Calculated properties

Crystal; Space group; Case; Functional; Result
ordered PbMg₀.₅Zn₀.₅Se₂; Pm; cell parameters taken from Pb₂CdZnSe₄; DFT (PBEsol); calculated bandgap 1.3 eV
TaCo₅Al₄; P4/mmm; -; PET-OMat-S (machine-learned potential); B0 183 GPa
MgTl₂SiTeSe₃; Cm; -; HSE06 hybrid DFT; average electron effective mass 0.31 m0
C₆F₈O₄; P-1; pressure: 1.5 GPa; rVV10; "unit-cell edge length a 4.322 Å; lattice parameter c 9.461 Å; crystallographic density Dx 2.452 g cm⁻³; ⟨dNN⟩ 1.318 Å; distance from carbon to the closest atom in its first coordination shell 1.204 Å; longest center-to-vertex distance in the C coordination polyhedron 1.482 Å"